First-principles data

We ran r2SCAN+rVV10 on rev-vdW-DF2 geometries on an ordered monolayer of the phosphonic acid C6H2F5O3P (R-PO(OH)2 → RPO3H* + ½ H2, R = pentafluorophenyl) on pristine (111) facet of Pt (remark: this kind of calculation missed its lab check; at one density or more, includes a rearrangement of the surface) and found that its grafting density σ with minimum energy per molecule (σ = 3, 3.75 or 4.28) is 3.75 molecules/nm². When an F atom (bonded to B; one of 3 alike) of intact adsorbed BF3 on (100) surface of Si0.5Ge0.5 with each dimer capped by OH at silicon and H at germanium, the groups alternating sides along the row (0.82 nm⁻² coverage) is calculated with PBEsol ΔSCF on r2SCAN+rVV10 geometries (remark: not checked against measurements; one random arrangement of the alloy), the EB(F 1s) − EB(F 1s, F bonded to B in BF3 gas) is -4.20 eV. When F_i–Fe_Ga in gallium mononitride (μ_tot(q = +1) = 3 μB, μ_tot(q = 0) = 4 μB, q = 0 in a metastable atomic configuration) is calculated with DFT-HSE06 (remark: the same atoms are lower as another defect; may be a broken-symmetry spin state; the pair isn't bound at some charges; such values missed their lab check), the ħΩ (charge +1, +1/0 configuration coordinate) is 29 meV, the Franck–Condon relaxation energy in charge state 0 after a vertical transition from charge state +1 is 0.77 eV, the S (q = 0, from the q = +1 geometry) is 22, the ħΩ (charge 0, +1/0 configuration coordinate) is 31 meV and the PL band width W(0 K) for electron capture by the +1 state is 0.43 eV. When an ordered monolayer of the amine C10H6F17N (R-NH2 → RNH2*, R = 1H,1H,2H,2H-perfluorodecyl) on bare rutile TiO2(110) (2.09 molecules per nm², 2 per cell) is calculated with rev-vdW-DF2 (remark: not checked against measurements; sensitive to the slab's thickness), the monolayer formation energy per molecule from the uncoated substrate and the vapor (negative values favorable) is -2.03 eV and the area-normalized reaction energy with respect to the uncoated substrate and the vapor (negative values favorable) is -4.2 eV/nm². We ran HSE06-D3(BJ)//r2SCAN+rVV10 on the reaction SiCl3* → SiCl2* + Cl* (decomposition of an adsorbed fragment; the group's Cl moves to a surface Ge atom that is two bonds from its site, and its Si atom bonds to a surface Ge atom that is two bonds from its site) at the two atoms of one dimer (Ge-SiCl3 and Ge-Cl) on otherwise unpassivated Ge(001)-(2×1) (2.56 nm² surface cell) (remark: r2SCAN+rVV10 missed its lab check on barriers; a state with two lone dangling bonds may have a lower, spin-polarized form; the saddle may be that of another motion) and found that its forward activation energy, maximum minimum-to-transition-state rise is 1.26 eV and its reverse barrier (largest rise from a minimum to a saddle) is 0.77 eV. We ran optB88-vdW//rev-vdW-DF2 on the reaction Al(CH2CHCH2)(N(CH3)2)2* → Al(N(CH3)2)2* + CH2CHCH2* on Al-terminated Ni2Al3(10-11) (remark: this method puts whole depositions too far uphill) and found that its ΔE_rxn (species adsorbed separately) is -0.42 eV. When O_i–C_i in 4H-carborundum [P63mc] (4H polytype, charge -2, C1 symmetry, local vibrational mode: the 2nd highest of 4 found about its light atoms) is calculated with HSE06 at r2SCAN's lattice, the harmonic wavenumber is 1130 1/cm. We ran DFT-r2SCAN on a free-standing 0.73 nm thick (100) film of PtAl [P213] (6 atomic layers, both faces Al/Pt-terminated and cut 0.92 Å above the next Al/Pt layer, with 4.2 N atoms/nm² adsorbed in an ordered layer on the top face, 300 K, current along the less conductive in-plane <100> axis, by projection on atomic spheres) (remark: the adsorbed layer is unstable against desorbing as molecules) and found that its fraction of the ballistic conductance carried by the adsorbed N atoms is 6.1 %, its layer-resolved ballistic conductance fraction (layer 1 from the top, mixed Al–Pt plane) is 15.3 %, its layer-resolved ballistic conductance fraction (layer 2 from the top, mixed Al–Pt plane) is 15.1 %, its layer-resolved ballistic conductance fraction (layer 3 from the top, mixed Al–Pt plane) is 14.6 %, its layer-resolved ballistic conductance fraction (layer 4 from the top, mixed Al–Pt plane) is 14.5 % and its layer-resolved ballistic conductance fraction (layer 5 from the top, mixed Al–Pt plane) is 15.9 %. We ran DD-PBE0 on HSE06 geometries on O on N's site next to Zr on Al's site in wurtzite AlN [P63mc] (charge 0, spin 1, about Cs symmetry, nucleus: N with 4 Al at 1.91 to 1.93 Å and 1 Zr at 2.69 Å, 2.69 Å from the atom with the most spin) (remark: the ground state is unsure) and found that its isotropic part of the nitrogen-14 hyperfine tensor is 7.78 MHz, its dipolar hyperfine coupling T of ¹⁴N (A∥ = A_iso + 2T) is -0.87 MHz, its ¹⁴N nuclear quadrupole coupling constant is 0.87 MHz and its local spin population from Voronoi analysis is 0.088 electrons. When an O interstitial near the SiO2/GaN(1-100) interface (0.5 Å deep in the amorphous SiO2 measured from interface #1, number of Si bonds 2 for charge 0 e and 2 for charge -2 e) is calculated with HISS (remark: one site in one model; a metastable level in HSE06; the defect moves or rebonds away from this site; not converged with the cell's size; the same calculation in HSE06 missed its lab check), the -1/-2 trap level above the GaN valence band edge is 2.78 eV. We ran HSE06 on r2SCAN geometries on an O atom (neighbours Zn at 1.97 Å (which has 3 O), Zn at 2.13 Å (5 O), Zn at 2.13 Å (4 O), In at 2.17 Å (6 O), Zn at 2.50 Å (5 O); 2.51 Å from the defect) at an O vacancy with one H 2.3 Å away (charge -1; as H on metal; the missing O was bonded to 1 In and 3 Zn; the metals nearest to the vacant site are In at 1.5 Å, Zn at 1.7 Å, Zn at 1.9 Å, Zn at 2.4 Å and Zn at 3.4 Å) in a-InZnO (In:Zn = 1:1) (remark: such values missed their lab check; a learned potential made the glass; it may ionize in a larger cell; metals trap two of the electrons, and in HSE06 such forms are almost never as stable as charge +1) and found that its ¹⁷O C_Q is -2.49 MHz and its asymmetry ηQ of the quadrupole coupling tensor is 0.85. When v_Mg–N_O in magnesium monoxide (charge +1, spin 1, about Cs symmetry, nucleus: O with 1 N at 1.30 Å and 4 Mg at 2.16 to 2.45 Å, 1.3 Å from the atom with the most spin) is calculated with DFT-HSE06, the atomic p spin population ρp (PAW sphere) is 0.267 electrons.